Computed values

compound	system	theory	Bader charge of the reacting Ru atom at the transition state [e]	Bader charge of the reacting C atom at the transition state [e]	Bader charge of the reacting H atom at the transition state [e]
clean Ru(0001) surface	reaction Hf(MeCp)2Me2 → C14H19Hf* + H* (by C-H scission; Hf(MeCp)2Me2 = dimethylbis(methylcyclopentadienyl)hafnium) at a full inhibitor layer of aniline (bound by aniline → C6H6N* + ½ H2; 1.9 per nm²), 1.57 nm² of surface per supercell	r2SCAN+rVV10	0.07	-0.27	0.00